Relaxed structures from a DFT study of these cases:
- interstitial Br in RhSi (Pnma)
- a neutral Rh vacancy in RhSi (Pnma)
- Br trapped at a vacancy of Rh in RhSi (Pnma)
- a neutral Si vacancy in RhSi (Pnma)
- Br trapped at a vacancy of Si in RhSi (Pnma)
- Br migration by the interstitial mechanism in RhSi (Pnma); at rest Br takes a site of Si and pushes that atom out

They can include metastable forms, forms that only their symmetry keeps from distorting, and reference structures, such as a clean host or a free molecule. Many lattices were held, and may come from another functional. Learned potentials proposed many of the starting structures, and made any amorphous part.

A supercell (1 Br, 48 Rh and 48 Si atoms), relaxed in r2SCAN:
97
Lattice="0 9.2835 6.3852 0 -9.2835 6.3852 11.102 0 -6.3852" pbc="T T T"
Si 10.092 -0.757 -3.589
Si 10.064 2.334 -3.555
Si 6.611 0.83 -2.849
Rh 8.329 -3.89 -1.917
Rh 8.329 -0.751 -1.917
Rh 8.324 2.34 -1.91
Rh 11.085 -6.925 -1.282
Rh 11.092 -3.911 -1.299
Rh 5.547 -0.71 -1.348
Rh 11.092 -0.73 -1.298
Rh 5.555 2.333 -1.316
Rh 11.085 2.283 -1.283
Rh 11.059 5.232 -1.207
Si 9.347 -5.413 -0.37
Si 9.36 -2.32 -0.404
Si 9.347 0.772 -0.369
Si 9.373 6.963 -0.389
Si 3.825 0.889 -0.304
Si 9.329 3.852 -0.347
Si 3.656 -2.321 -0.181
Si 7.312 -3.852 0.342
Si 7.312 -0.789 0.342
Si 7.346 2.276 0.328
Si 1.71 -0.731 0.443
Si 7.316 5.408 0.38
Rh 11.096 -2.32 1.22
Rh 5.598 3.689 1.218
Rh 5.574 -5.362 1.285
Rh 5.542 -2.32 1.273
Rh 5.574 0.723 1.286
Rh 0.006 0.854 1.313
Rh 8.343 -8.475 1.889
Rh 8.325 -5.401 1.892
Rh 8.331 -2.321 1.9
Rh 2.787 0.784 1.922
Rh 8.325 0.76 1.892
Rh 2.786 3.813 1.92
Rh 8.343 3.833 1.889
Rh 8.35 6.962 1.88
Rh 2.753 -2.321 1.97
Si 4.603 5.148 2.623
Si 4.543 -6.891 2.844
Si 4.527 -3.859 2.849
Si 9.989 -3.927 2.795
Si 4.527 -0.782 2.849
Si 9.987 -0.715 2.794
Si 4.543 2.25 2.844
Si 10.064 2.307 2.83
Si 10.092 5.399 2.796
Si 1.012 -5.411 3.548
Si 1.012 0.769 3.548
Si 0.998 3.771 3.548
Si 6.612 3.812 3.538
Si 6.575 -5.383 3.564
Si 0.971 -2.321 3.586
Si 6.579 -2.32 3.565
Si 6.575 0.741 3.565
Si 6.695 6.963 3.564
Si 4.201 6.965 3.944
Rh 2.762 -6.917 4.492
Rh 2.764 -3.867 4.505
Rh 8.314 -3.865 4.48
Rh 2.764 -0.775 4.506
Rh 8.312 -0.777 4.481
Rh 2.762 2.275 4.492
Rh 8.324 2.301 4.476
Rh 2.798 5.187 4.581
Rh 2.796 8.74 4.582
Rh 5.547 5.354 5.039
Rh 5.547 -3.847 5.117
Rh 5.547 -0.795 5.12
Rh 5.555 2.308 5.069
Rh 11.059 -0.59 5.178
Si 3.808 -5.401 6.011
Si 3.813 -2.322 6.019
Si 3.808 0.76 6.011
Si 9.328 0.79 6.039
Si 3.825 3.753 6.081
Si 1.751 -6.96 6.744
Si 1.751 2.318 6.743
Si 7.346 2.367 6.713
Si 1.765 -3.893 6.751
Si 7.313 -0.768 6.768
Si 1.766 -0.749 6.752
Si 1.71 5.374 6.827
Rh 5.598 0.957 7.603
Rh 0.006 6.962 7.647
Rh 0.018 -5.381 7.688
Rh 5.562 -2.327 7.705
Rh 0.018 0.739 7.689
Rh 0.006 3.789 7.698
Rh 2.853 -2.323 8.27
Rh 2.787 0.829 8.306
Rh 2.787 3.859 8.307
Si 4.605 -0.51 9
Si 0.999 0.871 9.933
Br 0.993 -2.32 10.035

A supercell (1 Br, 48 Rh and 48 Si atoms), relaxed in r2SCAN:
97
Lattice="0 9.2835 6.3852 0 -9.2835 6.3852 11.102 0 -6.3852" pbc="T T T"
Si 10.066 -0.773 -3.546
Si 10.071 2.285 -3.547
Si 6.561 0.775 -2.802
Rh 8.307 -3.849 -1.886
Rh 8.324 -0.773 -1.856
Rh 8.308 2.304 -1.886
Rh 11.088 -3.852 -1.306
Rh 5.548 -0.773 -1.28
Rh 11.101 -0.774 -1.267
Rh 5.528 2.346 -1.292
Rh 11.087 2.307 -1.307
Rh 11.055 -6.827 -1.233
Rh 11.055 5.278 -1.233
Si 3.796 -2.333 -0.407
Si 9.356 -2.332 -0.358
Si 3.796 0.786 -0.406
Si 9.356 0.786 -0.358
Si 9.309 -5.383 -0.342
Si 9.309 3.837 -0.341
Si 9.343 6.927 -0.338
Si 7.266 -3.937 0.333
Si 1.763 -0.773 0.334
Si 7.266 2.39 0.332
Si 7.298 5.433 0.359
Si 7.322 -0.773 0.451
Rh 5.562 -5.422 1.291
Rh 5.554 -2.341 1.277
Rh 0.003 0.762 1.282
Rh 5.554 0.794 1.278
Rh 5.563 3.876 1.29
Rh 8.327 -8.502 1.931
Rh 8.33 -5.471 1.91
Rh 8.331 -2.578 1.88
Rh 2.781 -2.312 1.863
Rh 2.78 0.765 1.864
Rh 8.331 1.032 1.879
Rh 2.797 3.826 1.883
Rh 8.33 3.925 1.911
Rh 8.328 6.956 1.931
Si 4.535 -3.868 2.816
Si 4.566 -0.773 2.786
Br 9.682 -0.772 2.813
Si 4.535 2.321 2.816
Si 10.071 5.453 2.839
Si 4.568 -6.926 2.851
Si 10.074 -3.985 2.863
Si 10.073 2.439 2.863
Si 4.569 5.38 2.851
Si 1.032 -5.339 3.535
Si 6.526 -2.361 3.549
Si 1.023 -2.311 3.541
Si 1.023 0.764 3.541
Si 6.527 0.814 3.548
Si 1.032 3.792 3.533
Si 6.572 -5.414 3.558
Si 6.571 3.867 3.558
Si 6.56 6.963 3.583
Rh 2.784 -0.774 4.419
Rh 2.784 8.51 4.415
Rh 2.778 -6.863 4.476
Rh 2.77 -3.853 4.464
Rh 8.296 -3.888 4.5
Rh 2.769 2.307 4.464
Rh 8.296 2.342 4.5
Rh 2.778 5.316 4.476
Rh 8.225 -0.774 4.663
Rh 5.535 -3.883 5.093
Rh 5.528 -0.773 5.088
Rh 5.534 2.335 5.093
Rh 5.529 5.39 5.094
Si 3.812 -5.384 6.034
Si 3.828 -2.339 5.988
Si 3.828 0.792 5.987
Si 9.342 0.81 6.048
Si 3.812 3.837 6.034
Si 1.866 -0.773 6.573
Si 1.764 -6.975 6.747
Si 1.755 -3.956 6.703
Si 7.297 2.304 6.744
Si 1.754 2.411 6.702
Si 1.764 5.428 6.746
Si 7.254 -0.773 6.833
Rh 0.007 -5.464 7.69
Rh 0.116 -2.49 7.657
Rh 5.559 -2.351 7.678
Rh 5.559 0.806 7.679
Rh 0.115 0.945 7.656
Rh 0.007 3.919 7.691
Rh 0.004 6.974 7.666
Rh 2.827 -2.483 8.252
Rh 2.827 0.937 8.25
Rh 2.796 3.912 8.269
Si 1.34 -0.773 8.82
Si 4.578 -0.773 9.186
Si 1.033 -2.6 10.119
Si 1.033 1.054 10.117
Rh 0.052 -0.772 11.466

A supercell (1 Br, 48 Rh and 48 Si atoms), relaxed in r2SCAN:
97
Lattice="0 9.2835 6.3852 0 -9.2835 6.3852 11.102 0 -6.3852" pbc="T T T"
Si 10.092 -0.857 -3.559
Si 10.081 1.954 -3.65
Si 6.546 0.768 -2.838
Si 9.963 3.989 -2.627
Rh 8.307 -0.748 -1.923
Rh 8.354 2.315 -1.884
Rh 8.337 -3.89 -1.838
Rh 11.093 -3.92 -1.251
Rh 5.526 -0.762 -1.316
Rh 11.095 -0.738 -1.317
Rh 11.098 2.245 -1.311
Rh 5.562 2.334 -1.306
Rh 11.099 -6.924 -1.241
Rh 11.08 5.284 -1.089
Si 9.325 -5.458 -0.363
Si 3.782 -2.32 -0.411
Si 9.324 -2.27 -0.439
Si 3.802 0.816 -0.368
Si 9.337 0.762 -0.354
Si 9.387 6.987 -0.378
Si 9.289 3.892 -0.235
Si 7.251 -0.644 0.277
Si 1.794 -0.811 0.366
Si 7.275 2.373 0.361
Si 7.294 5.439 0.36
Si 7.291 -3.832 0.453
Rh 11.047 -2.131 1.181
Rh 0.052 0.664 1.237
Rh 5.582 -5.455 1.291
Rh 5.535 -2.274 1.27
Rh 5.554 0.818 1.266
Rh 5.551 3.891 1.285
Rh 11.054 -5.45 1.412
Rh 8.313 -8.615 1.893
Rh 8.306 -5.615 1.922
Rh 2.783 -2.321 1.909
Rh 8.257 -1.986 1.881
Rh 2.8 0.765 1.884
Rh 8.312 0.887 1.893
Rh 2.784 3.9 1.883
Rh 8.315 3.891 1.946
Rh 8.332 6.936 1.915
Si 9.614 -3.714 2.071
Si 4.545 -6.987 2.817
Si 4.541 -3.855 2.781
Si 4.527 -0.754 2.806
Si 10.003 -0.584 2.84
Si 4.543 2.329 2.819
Si 10.066 2.346 2.873
Si 4.564 5.413 2.854
Si 10.084 5.406 2.852
Si 6.528 -2.277 3.523
Si 1.069 0.715 3.526
Si 6.545 0.77 3.538
Si 1.043 -5.41 3.574
Si 6.512 -5.402 3.559
Si 1.02 -2.346 3.579
Si 1.209 3.769 3.609
Si 6.555 3.864 3.596
Si 6.573 6.951 3.579
Rh 8.335 -3.78 4.414
Rh 2.783 -6.919 4.48
Rh 2.779 -3.86 4.477
Rh 2.773 -0.789 4.479
Rh 8.303 -0.743 4.491
Rh 2.789 2.245 4.477
Rh 8.307 2.293 4.501
Rh 2.822 5.266 4.536
Rh 2.774 8.648 4.514
Rh 5.565 -3.829 5.077
Rh 5.535 -0.778 5.086
Rh 11.076 -0.642 5.123
Rh 5.537 2.278 5.095
Rh 5.571 5.414 5.112
Si 3.81 -5.386 6.007
Si 3.805 -2.325 6.013
Si 3.811 0.735 6.035
Si 9.344 0.762 6.02
Si 3.837 3.809 6.042
Si 1.734 -3.867 6.749
Si 7.292 -0.84 6.724
Si 1.776 -0.721 6.71
Si 7.273 2.225 6.722
Si 1.785 -6.956 6.76
Si 1.786 2.305 6.754
Si 1.808 5.388 6.823
Rh 5.556 -2.331 7.676
Rh 5.557 0.726 7.671
Rh 0.022 0.817 7.678
Rh 0.015 3.803 7.728
Rh 0.016 6.925 7.673
Rh 2.809 -2.305 8.232
Rh 2.794 0.756 8.298
Rh 2.804 3.834 8.295
Si 4.539 -0.78 9.222
Br 0.994 -2.38 9.966
Si 1.034 0.871 9.95

A supercell (1 Br, 48 Rh and 48 Si atoms), relaxed in r2SCAN:
97
Lattice="0 9.2835 6.3852 0 -9.2835 6.3852 11.102 0 -6.3852" pbc="T T T"
Si 10.092 -0.849 -3.552
Si 10.065 1.938 -3.547
Si 6.538 0.793 -2.831
Si 9.956 4.173 -2.803
Rh 8.328 -3.885 -1.879
Rh 8.307 -0.672 -1.928
Rh 8.337 2.416 -1.909
Rh 11.098 -6.974 -1.259
Rh 5.545 -0.757 -1.302
Rh 11.083 2.303 -1.297
Rh 5.56 2.356 -1.301
Rh 11.055 -3.921 -1.132
Rh 11.065 5.27 -1.103
Si 9.293 -5.54 -0.458
Si 9.33 -2.197 -0.521
Si 3.785 -2.322 -0.412
Si 3.825 0.799 -0.375
Si 9.326 0.821 -0.354
Si 9.384 6.962 -0.355
Si 9.312 3.877 -0.233
Si 7.283 -0.708 0.324
Si 7.283 -3.84 0.376
Si 1.787 -0.817 0.36
Si 7.272 2.363 0.377
Si 7.273 5.427 0.389
Rh 11.095 -1.96 1.156
Rh 5.582 -5.427 1.286
Si 9.866 -3.819 1.328
Rh 5.553 -2.314 1.27
Rh 0.045 0.668 1.262
Rh 5.567 0.782 1.27
Rh 5.552 3.874 1.293
Rh 8.334 -2.163 1.85
Rh 8.313 -8.596 1.896
Rh 8.328 -5.516 1.861
Rh 2.783 -2.323 1.922
Rh 2.813 0.732 1.885
Rh 8.316 0.841 1.887
Rh 2.798 3.843 1.89
Rh 8.335 6.937 1.927
Rh 8.32 3.882 1.952
Si 4.548 -6.967 2.817
Si 4.52 -3.856 2.811
Si 4.54 -0.787 2.81
Si 9.995 -0.606 2.833
Si 4.56 2.302 2.821
Si 4.549 5.41 2.838
Si 10.062 2.345 2.876
Si 10.084 5.409 2.867
Si 6.509 -5.377 3.546
Si 6.563 -2.323 3.521
Si 1.085 0.743 3.527
Si 6.542 0.731 3.538
Si 1.025 -5.409 3.607
Si 1.008 -2.341 3.617
Si 1.199 3.758 3.6
Si 6.553 3.85 3.592
Si 6.57 6.963 3.579
Rh 2.782 -6.93 4.481
Rh 2.736 -3.866 4.495
Rh 8.274 -3.84 4.516
Rh 2.78 -0.78 4.482
Rh 8.303 -0.812 4.475
Rh 2.797 2.249 4.478
Rh 8.297 2.212 4.477
Rh 2.811 5.268 4.53
Rh 2.781 8.639 4.512
Rh 5.517 -3.837 5.098
Rh 5.541 -0.811 5.085
Rh 0 -0.672 5.059
Rh 11.069 -0.67 5.132
Rh 5.545 2.263 5.097
Rh 5.563 5.41 5.094
Si 3.8 -5.4 6.019
Si 3.792 -2.322 6.023
Si 3.83 0.743 6.032
Si 9.34 0.718 6.028
Si 3.838 3.814 6.037
Si 1.817 -7.012 6.734
Si 7.292 -0.843 6.735
Si 1.811 -0.672 6.697
Si 7.281 2.232 6.734
Si 1.788 2.324 6.749
Si 1.766 -3.878 6.792
Si 1.806 5.399 6.813
Rh 5.554 -2.32 7.686
Rh 5.564 0.741 7.677
Rh 0.026 0.873 7.689
Rh 0.018 3.82 7.75
Rh 0.019 6.927 7.689
Rh 0.012 -5.683 7.787
Rh 2.811 -2.28 8.235
Rh 2.804 0.792 8.301
Rh 2.799 3.851 8.302
Si 4.547 -0.768 9.232
Br 0.965 -2.398 9.924
Si 1.036 0.845 9.944

A supercell (1 Br, 47 Rh and 48 Si atoms), relaxed in r2SCAN:
96
Lattice="0 9.2835 6.3852 0 -9.2835 6.3852 11.102 0 -6.3852" pbc="T T T"
Br 10.721 0.773 -4.618
Si 10.056 -1.148 -3.4
Si 10.056 2.695 -3.401
Si 6.552 0.774 -2.86
Rh 8.313 -3.836 -1.898
Rh 8.3 -0.766 -1.897
Rh 8.3 2.312 -1.898
Rh 11.071 -6.95 -1.257
Rh 11.097 -3.906 -1.3
Rh 5.537 -0.754 -1.296
Rh 5.536 2.303 -1.296
Rh 11.097 5.453 -1.3
Si 3.802 -2.287 -0.354
Si 9.361 0.774 -0.373
Si 9.35 -5.401 -0.35
Si 9.341 -2.328 -0.347
Si 3.777 0.774 -0.326
Si 9.341 3.875 -0.347
Si 9.35 6.948 -0.35
Si 7.298 -3.841 0.347
Si 7.298 5.388 0.347
Si 1.768 -0.81 0.375
Si 7.3 -0.758 0.368
Si 7.3 2.306 0.368
Rh 5.569 -5.405 1.289
Rh 5.561 -2.313 1.29
Rh 5.577 0.773 1.295
Rh 5.561 3.86 1.29
Rh 8.265 -8.51 1.803
Rh 8.331 -5.373 1.892
Rh 2.795 -2.335 1.906
Rh 8.331 -2.317 1.887
Rh 2.78 0.772 1.935
Rh 8.342 0.774 1.923
Rh 2.795 3.881 1.906
Rh 8.331 3.865 1.887
Rh 8.331 6.92 1.892
Si 4.526 -6.973 2.816
Si 4.535 -3.872 2.826
Si 10.079 -3.776 2.841
Si 4.551 -0.772 2.829
Si 10.076 -0.753 2.826
Si 4.551 2.319 2.829
Si 10.075 2.3 2.826
Si 10.079 5.323 2.841
Si 4.534 5.419 2.827
Si 6.553 -5.436 3.544
Si 6.548 -2.358 3.543
Si 6.548 3.905 3.543
Si 6.553 6.983 3.544
Si 1.039 -5.445 3.554
Si 1.061 -2.391 3.558
Si 6.577 0.773 3.593
Si 1.061 3.938 3.558
Si 1.261 0.773 3.877
Rh 8.298 -0.898 4.442
Rh 8.298 2.444 4.443
Rh 2.758 -6.981 4.482
Rh 2.778 -3.932 4.492
Rh 8.313 -3.901 4.487
Rh 2.801 -0.909 4.49
Rh 2.8 2.455 4.489
Rh 2.777 5.478 4.492
Rh 2.758 8.527 4.483
Rh 5.541 -3.91 5.089
Rh 0.012 -0.837 5.102
Rh 5.545 -0.814 5.086
Rh 11.071 -0.788 5.129
Rh 0.012 2.385 5.102
Rh 5.544 2.36 5.087
Rh 5.541 5.456 5.089
Si 9.207 0.773 5.79
Si 3.801 -5.449 6.031
Si 3.817 -2.378 6.045
Si 3.796 0.773 5.961
Si 3.817 3.925 6.044
Si 1.773 -3.854 6.743
Si 1.792 -0.783 6.748
Si 7.298 -0.806 6.734
Si 1.792 2.33 6.748
Si 7.298 2.353 6.734
Si 1.773 5.401 6.743
Si 1.768 -6.928 6.76
Rh 0.025 -5.284 7.665
Rh 0.02 -2.277 7.681
Rh 5.569 -2.332 7.674
Rh 0.011 0.774 7.66
Rh 5.526 0.773 7.661
Rh 0.02 3.823 7.681
Rh 0.025 6.83 7.665
Rh 2.798 -2.324 8.289
Rh 2.768 0.773 8.27
Rh 2.798 3.871 8.288
Si 4.526 -0.764 9.202
Si 1.039 -2.292 9.94
Si 1.004 0.773 9.955

A supercell (1 Br, 48 Rh and 47 Si atoms), relaxed in r2SCAN:
96
Lattice="0 9.2835 6.3852 0 -9.2835 6.3852 11.102 0 -6.3852" pbc="T T T"
Si 10.056 -0.775 -3.553
Si 9.989 2.253 -3.584
Si 6.558 0.78 -2.835
Rh 8.321 -3.87 -1.904
Rh 8.31 -0.775 -1.899
Rh 8.31 2.317 -1.9
Rh 11.089 -6.984 -1.317
Rh 11.09 -3.848 -1.317
Rh 5.543 -0.751 -1.292
Rh 11.086 -0.828 -1.287
Rh 5.544 2.333 -1.294
Rh 11.061 2.134 -1.229
Rh 11.061 5.601 -1.229
Si 9.349 -5.416 -0.382
Si 9.331 -2.33 -0.365
Si 3.811 0.803 -0.358
Si 9.379 3.868 -0.395
Si 3.818 -2.254 -0.343
Si 9.332 0.747 -0.349
Si 9.332 6.989 -0.349
Si 7.299 -3.87 0.356
Si 7.299 -0.763 0.357
Si 1.773 -0.744 0.362
Si 7.315 2.331 0.364
Si 7.315 5.404 0.364
Rh 11.084 -5.415 1.237
Rh 5.55 -5.416 1.273
Rh 5.568 -2.308 1.29
Rh 0.017 0.809 1.3
Rh 5.567 0.783 1.296
Rh 5.566 3.868 1.304
Rh 2.82 3.867 1.832
Rh 8.322 -8.526 1.894
Rh 8.338 -5.415 1.898
Rh 2.792 -2.297 1.895
Rh 8.322 -2.307 1.894
Rh 2.796 0.801 1.903
Rh 8.334 0.775 1.896
Rh 8.346 3.867 1.896
Rh 8.333 6.96 1.897
Si 4.53 -6.961 2.81
Si 4.53 -3.87 2.81
Si 9.989 -3.8 2.801
Si 4.54 -0.768 2.83
Si 10.056 -0.773 2.832
Si 4.55 2.307 2.846
Si 10.09 2.318 2.791
Si 4.55 5.429 2.846
Si 10.09 5.417 2.791
Si 1.007 -5.416 3.531
Si 6.561 -5.416 3.538
Si 1.022 -2.333 3.531
Si 1.018 0.669 3.544
Si 6.558 -2.328 3.551
Si 6.572 0.769 3.563
Br 1.09 3.867 3.648
Si 6.575 3.867 3.564
Si 6.571 6.966 3.563
Rh 2.764 -6.956 4.476
Rh 2.765 -3.875 4.478
Rh 8.31 -3.865 4.486
Rh 2.768 -0.835 4.483
Rh 8.31 -0.773 4.486
Rh 2.775 2.131 4.531
Rh 8.321 2.322 4.481
Rh 2.775 5.604 4.532
Rh 2.768 8.571 4.483
Rh 5.545 -3.882 5.091
Rh 5.543 -0.797 5.093
Rh 11.086 -0.719 5.098
Rh 5.543 2.311 5.089
Rh 5.543 5.423 5.089
Si 3.816 -5.416 6.005
Si 3.811 -2.351 6.028
Si 3.817 0.706 6.042
Si 9.331 0.782 6.02
Si 3.762 3.868 5.961
Si 1.746 -6.979 6.718
Si 1.746 -3.852 6.719
Si 1.773 -0.805 6.748
Si 7.299 -0.786 6.742
Si 7.299 2.322 6.742
Si 1.756 2.291 6.784
Si 1.755 5.445 6.785
Rh 0.018 3.868 7.625
Rh 0.017 -2.356 7.685
Rh 5.567 -2.331 7.681
Rh 0.012 0.697 7.693
Rh 5.567 0.76 7.676
Rh 0.011 7.038 7.693
Rh 2.796 -2.349 8.29
Rh 2.792 0.75 8.279
Rh 2.78 3.869 8.267
Si 4.54 -0.78 9.215
Si 1.018 -2.217 9.929
Si 1.022 0.785 9.916
